According to rev-vdW-DF2, Ru(CO)3 adsorbed on Ru(10-15) has a nearest-neighbor distance from adsorbate Ru to surface Ru of 2.70 Å, a minimum adsorbate–surface C–Ru distance of 2.07 Å, a minimum adsorbate–surface O–Ru distance of 2.38 Å, a length of the longest Ru-C bond within the adsorbed species of 1.99 Å and a length of the longest C-O bond within the adsorbed species of 1.22 Å.

At the scalar-relativistic r2SCAN level, a single gas-phase pair of neutral Ru and Bi atoms (lowest electronic state found, spin-unrestricted) shows an excess of α over β electrons at an interatomic distance of 1.5 Å of 1, an excess of α over β electrons at an interatomic distance of 1.6 Å of 1, an excess of α over β electrons at an interatomic distance of 1.8 Å of 1 and an excess of α over β electrons at an interatomic distance of 2 Å of 1.

According to RPBE//r2SCAN+rVV10, the reaction O-H* + BCl3 → O-BCl2* + HCl (first ligand exchange) on amorphous InGaZnO4 with 6.9 OH per nm² (1.16 nm² cell) (remark: not checked against measurements; one patch of a glass that a learned potential made) has a reaction energy from separated reactants to separated products at the most favorable site found of -0.64 eV.

According to RPBE on rescaled PBEsol geometries, the copper impurity atom on the (111) facet of Pt in Fm3̄m (unreconstructed, with the B step (close-packed, with a triangular microfacet), on the vicinal (332) surface with terraces 12.8 Å wide, one Cu per 8.3 Å of step) (remark: not checked against measurements) has a terrace-to-step segregation energy (lowest-energy site on each, positive for enrichment at steps) of 0.15 eV, a change in step energy per unit length on moving Cu from the terrace to the step of -18 meV/Å, a log₁₀(θ_step/θ_terrace) for the most favorable step and terrace sites in the dilute Boltzmann limit at 25 °C of 2.6, a log₁₀(θ_step/θ_terrace) for the most favorable step and terrace sites in the dilute Boltzmann limit at 200 °C of 1.6 and a log₁₀(θ_step/θ_terrace) for the most favorable step and terrace sites in the dilute Boltzmann limit at 400 °C of 1.1.

At the hybrid DFT (HSE06) level, a Fe-for-Mg substitution in rock salt MgO (in its lowest form at each charge) (remark: the supercell may bias an open shell's anisotropy; not checked against measurements) shows a lowest (most negative or least positive) strain derivative of the formation energy among defect orientations, (001) biaxial tension, q = 0 of -50 meV/%, a maximum dE_f/dε over defect orientations for biaxial tensile strain in the (001) plane, charge state 0 of -16 meV/%, a dE_f/dε for uniaxial stress ∥ [110] (ε > 0 in tension, q = 0, min. over orientations) of -24 meV/% and a strain derivative of the defect formation energy for uniaxial stress along [110] (tensile strain positive), charge state 0, maximum over defect orientations of -8 meV/%.

According to DFT (PBEsol), randomly distributed substitutional Si on Mo sites in MoSi₂ in I4/mmm (12.2 per 100 lattice sites, or 37% of the Mo sites) (remark: the lattice partly rebuilt itself on relaxing) has an electronic density of states at the Fermi energy, N(EF) of 0.33 states/(eV atom).

At the transition-state theory on r2SCAN+rVV10 level, the reaction O-H* + HfCpCl3 → O-HfCl3* + CpH (HfCpCl3 = trichloro(cyclopentadienyl)hafnium) on methylated amorphous SiO₂ as a model for SiOCH, with 2.8 Si–CH₃ nm⁻² and 1.4 OH nm⁻² (1.45 nm² cell, gas at 10 Pa) (remark: this method missed its lab check on sticking probabilities; one patch of a glass that a learned potential made; the slab may have a lower form; with estimated vibrations) shows a log10 of the pre-exponential factor for the reaction from the adsorbed state in s⁻¹ at 250 °C of 12.8 and a log10 of the surface reaction rate constant relative to the adsorbed state, k in s⁻¹, T = 250 °C of 2.5.

According to DFT (PBEsol), a vacancy on O's site in β-Ga2O3 in C2/m (threefold (two octahedral Ga neighbors) O site, neutral) (remark: its small supercell probably lowers the symmetry; a lower structure may have been missed; this charge state may not be the stable one) has a separation between the vacancy site and its nearest Ga neighbour of 1.49 Å, a separation between the vacant lattice site and the 2nd closest neighboring gallium atom of 1.95 Å and a d(vacancy–Ga) for the 3rd closest Ga of 1.99 Å.

According to DD-PBE0 on HSE06 geometries, Fe in an interstitial position in m-HfO₂ (charge -1, spin 1/2, about C1 symmetry, nucleus: Hf with 7 O at 2.10 to 2.26 Å and 1 Fe at 2.70 Å, 2.7 Å from the atom with the most spin) (remark: hardly checked against measurements for such a metal; the orbital term is left out, and may be large; the isotropic part lacks core polarization) has an isotropic hyperfine coupling constant of ¹⁷⁷Hf of -5.47 MHz and a ¹⁷⁷Hf anisotropic hyperfine parameter b (A∥ = a + 2b) of -3.62 MHz.

According to HSE06 on r2SCAN+rVV10 geometries, Ti-substituted Pbca ZrO₂ (antipolar orthorhombic), Ti/(all cations) = 6.25% (stress-free, one quasi-random Zr30Ti2O64 cell) (remark: not checked against measurements) has a ΔE_HOMO relative to the polar Pca2_1 phase, aligned at the anions of -0.11 eV and a conduction-band offset relative to the polar Pca21 phase (anion-aligned) of -0.14 eV.

At the ωB97X-D3(BJ) level, gaseous TiCl3(NH2)⁺ (doublet, cation of: amidotrichlorotitanium) shows a Ti Hirshfeld charge of 0.56 e, a Hirshfeld charge on each Cl atom of 0.01 e, a Hirshfeld charge of the amido ligand of 0.41 e, a net Hirshfeld spin population at the Ti site of 0.00, a lowest Hirshfeld spin population among the chlorine atoms of 0.01 and a most positive spin population of an individual chlorine atom from Hirshfeld analysis of 0.06.

According to CCSD(T) with measured sublimation enthalpies, the reaction MoH2(EtCp)2(g) + 14 H2O(g) → Mo(s) + 14 CO(g) + 24 H2(g) has an enthalpy of reaction at 298 K of 17.37 eV.

At the DFT (r2SCAN) level, Bi on Si's site next to interstitial H in diamond cubic Si in Fd-3m (charge 0) (remark: such values missed their lab check; one k-point can split like atoms by about 0.3 eV; the frozen core may make Si's shifts 10 to 20% too large) shows a defect-induced change in the 2p binding energy of one silicon atom 0.7 Å from the center of the defect (initial-state model, relative to the perfect crystal) of -0.15 eV, a Si 2p ΔBE (initial state, defective minus perfect crystal, 3-atom average at 2.4 Å from the defect center) of -0.12 eV, a Si 2p ΔBE (initial state, defective minus perfect crystal, 3-atom average at 3.8 Å from the defect center) of -0.07 eV, a Si 2p ΔBE (initial state, defective minus perfect crystal, 3-atom average at 4.1 Å from the defect center) of 0.11 eV, a Si 2p ΔBE (initial state, defective minus perfect crystal, 3-atom average at 4.4 Å from the defect center) of -0.02 eV and a defect-induced change in the 2p binding energy of one silicon atom 4.6 Å from the center of the defect (initial-state model, relative to the perfect crystal) of 0.03 eV.

According to LAK on r2SCAN geometries, an O atom (bonded to 1 In, 1 Ga and 1 Zn; to 2 In, 1 Ga and 1 Zn without the defect; 3.10 Å from the defect) at an O vacancy holding two H (charge 0; as two H on metals; the missing O was bonded to 1 In, 1 Ga and 2 Zn; nearest metals Zn at 1.9 Å, Ga at 1.9 Å, Zn at 2.2 Å, In at 2.8 Å and Ga at 3.4 Å) in amorphous In-Ga-Zn oxide (In:Ga:Zn = 3:1:2) (remark: such values missed their lab check; a learned potential made the glass) has a ¹⁷O NMR quadrupolar coupling parameter C_Q of 3.74 MHz.

According to rev-vdW-DF2//r2SCAN+rVV10, the reaction Cl* + H* → HCl(g) (recombinative desorption) at the two atoms of one dimer (Ge-Cl and Ge-H) on otherwise H-passivated Si(001)-2×1 surface with Ge as the topmost atomic layer (2.36 nm² cell) (remark: not checked against measurements) has a ΔE_rxn (separated products) of 1.87 eV, a ΔE_rxn (adsorbed products, before desorption) of 1.57 eV and an energy of desorption of the gaseous product of 0.30 eV.

At the r2SCAN+rVV10 level, atomic nitrogen on the bare AlN(101̄0) surface (coverage 1.08 per nm²) (remark: not checked against measurements) shows an adsorption energy, defined as E(adsorbate/surface) − E(surface) − E(free adsorbate) of -2.55 eV and a ΔE_ads relative to ½ N₂(g) of 2.24 eV.

At the RPBE on rescaled rev-vdW-DF2 geometries level, O substituting for one Al atom in the top layer of Al/Co-terminated CoAl(110) (O relaxes off the site) (remark: the same calculation in rev-vdW-DF2 missed its lab check on pure metals; metastable, as the impurity lies lower away from the site) shows a ΔE for host + H₂O(g) → host with O replacing one Al + H₂(g) + Al(s) of 2.70 eV and a ΔE_seg (this site minus the equivalent site at 4.1 Å depth) of -2.04 eV.

At the optB88-vdW//rev-vdW-DF2 level, the dissociation of adsorbed AlHI₂ into adsorbed AlI₂ and H on the Al/Sc-terminated Al₃Sc(111) surface (remark: this method puts whole depositions too far uphill) shows a reaction energy at infinite separation of the adsorbed species of -0.14 eV.

At the RPBE//rev-vdW-DF2 level, the reaction Ni(iPr-amd)2* + H* → Ni(iPr-amd)* + HiPr-amd* on Ni/Si-terminated NiSi(111) (HiPr-amd: N,N'-diisopropylacetamidine, iPr-amd: N,N'-diisopropylacetamidinate) (remark: this method puts whole depositions too far uphill) shows a reaction energy at infinite separation of the adsorbed species of -2.68 eV.

According to ωB97X-D3(BJ), the gas-phase reaction Hf(N(CH3)2)3Cp + Si(NH2)4 → Hf(NHSi(NH2)3)(N(CH3)2)3 + CpH (second reactant: a molecular model of an amino group; surface modeled: silicon nitride) (remark: the new group bends back onto the metal, which a surface may not allow) has a Hf-N bond length in the first product (bond formed by the reaction) of 2.11 Å, a Mayer bond order of the new Hf-N bond in the first product of 0.91 and a Hirshfeld charge q(Hf) in the first product of 0.68 e.

According to DFT (PBEsol), the band of the O-H stretch of OH bonded to two Al (the higher in wavenumber of 2 such; one mode per cell) at the reacting site before the step O-H* + SiH3(NSi2H6) → O-SiH3* + disilazane on hydroxylated α-Al₂O₃(0001) slab bearing 15.3 bridging OH per square nanometer of surface (1.4 nm² cell) (remark: such values missed their lab check in r2SCAN+rVV10) has a harmonic frequency of 3757 cm⁻¹.

At the ωB97X-D3(BJ) level, an intermediate in the gas-phase addition of HCHO to MoO₂Cl₂ to form Mo(HCOO)(OH)Cl₂ (singlet, whose only reacting bonds are the old H-C and the new C-O) shows a H-C bond length (bond that breaks during the reaction) of 1.10 Å, a Mayer bond order of the H–C bond broken in the reaction of 0.93, a distance between the H and O atoms that become bonded in the reaction of 3.80 Å, a Mayer bond order (MBO) of the H–O bond created during the reaction of 0.00, a distance between the C and O atoms that become bonded in the reaction of 1.42 Å and a Mayer bond order (MBO) of the C–O bond created during the reaction of 0.86.

According to HSE06 (partly with r2SCAN force constants) + T-matrix and Boltzmann transport, interstitial B in C in Fd-3m (neutral, 1 unpaired electron, 1e20 defects/cm³) (remark: the same calculation in r2SCAN missed its lab check; leaves out scattering by the defect's spin or reorientation; from a small supercell, whose images affect the defect strongly) has a mean inverse phonon lifetime at 4 THz from defect-induced force-constant changes alone of 0.64 ns⁻¹, a mean inverse phonon lifetime at 6 THz from defect-induced force-constant changes alone of 4.5 ns⁻¹, a mean inverse phonon lifetime at 8 THz from defect-induced force-constant changes alone of 30 ns⁻¹, a mean inverse phonon lifetime at 12 THz from defect-induced force-constant changes alone of 150 ns⁻¹, a mean inverse phonon lifetime at 16 THz from defect-induced force-constant changes alone of 160 ns⁻¹ and a mean inverse phonon lifetime at 24 THz from defect-induced force-constant changes alone of 130 ns⁻¹.

According to r2SCAN+rVV10 on rescaled PBEsol geometries, the solute Ru on the (111) surface of Cu in Fm-3m (unreconstructed, with the A step (close-packed, with a square microfacet), on the vicinal (557) surface with terraces 12.4 Å wide, one Ru per 7.6 Å of step, with Ru in place of a top-layer Cu atom in the terrace's middle) has a magnetic moment on the Ru atom of 0.0 Bohr magnetons.

According to r2SCAN+rVV10, a 4-atom Ir cluster on monolayer 1T-PtSe2 (remark: this method missed its lab check; reactions weren't searched for, so a lower one may exist) has an energy of the surface-bond-breaking configuration relative to the lowest-energy intact configuration of -3.95 eV.

At the r2SCAN+rVV10 level, the reaction Si-OH + NH3 → Si-NH2 + H2O of one molecule with one Si-OH bond in amorphous SiO2 with one OH group to six Si (modelled as Si36O75H6) (lowest found in a search over such bonds) (remark: this method missed its lab check on reaction energies; the glass is a bond-switching model) shows an energy change on reaction (starting from the free gas and the empty glass, by-product lost to the gas phase, negative if energetically favoured) of 0.41 eV.

At the DFT (PBEsol) level, N at the Σ11 (113)[1-10] symmetric tilt grain boundary in fcc Ir (one solute atom per 0.86 nm²) (remark: only its sign in r2SCAN was checked against measurements) shows a Rice-Wang change in work of separation per solute atom, solute left in its as-cleaved position (negative if embrittling) of -2.91 eV.

At the r2SCAN on r2SCAN+rVV10 geometries level, the reaction Si-F + HF → Si-F + HF of one molecule with one Si-F bond in amorphous silicon oxyfluoride (SiOF) whose F atomic fraction is 7% (represented by Si₃₆F₈O₆₈) (at one 1.58 Å bond picked for a low transition state, with the attacked Si bonded to F at 1.58, O at 1.60, O at 1.61 and O at 1.61 Å, and the leaving F to Si at 1.58 Å, the 2nd of 2 such) (remark: barely checked against measurements; the glass is a bond-switching model; probably about 0.2 eV too low, to judge by coupled cluster on molecules) shows an E(TS) − E(free molecule) − E(empty glass) of 1.18 eV and a reaction barrier measured from the molecule's most stable state beside the bond of 1.51 eV.

According to ωB97M-V//ωB97X-D3(BJ), the gas-phase dissociative ionization e⁻ + SiO(OH) → Si(OH)⁺ + O + 2 e⁻ (remark: not checked against measurements) has a thermochemical threshold at 0 K of 12.06 eV.

At the r2SCAN on r2SCAN+rVV10 geometries level, a surface Ge atom (bonded to F and 5 O; 1.7 Å below the surface's top heavy atom; one of 6 alike) of fluorinated (110)-oriented rutile GeO₂ with surface F densities of 5.6 nm⁻² (terminal) and 5.6 nm⁻² (bridging) shows an atoms-in-molecules (AIM) charge on Ge in the ground state of 2.60 e and a final-state Bader charge of Ge, including the core-hole charge of 2.88 e.

At the PBE0-D3(BJ)//ωB97X-D3(BJ) level, the gas-phase dissociative ionization e⁻ + InH3(NMe3) → InH2(NMe3) + H⁺ + 2 e⁻ (remark: not checked against measurements) shows a thermochemical threshold at 0 K of 16.69 eV.

At the scalar-relativistic r2SCAN level, a single gas-phase pair of neutral Fe and Cd atoms (lowest electronic state found) shows an E(HOMO) at a distance of 2.2 Å of -3.88 eV, an E(HOMO) at a distance of 2.4 Å of -3.61 eV and an E(HOMO) at a distance of 2.6 Å of -3.46 eV.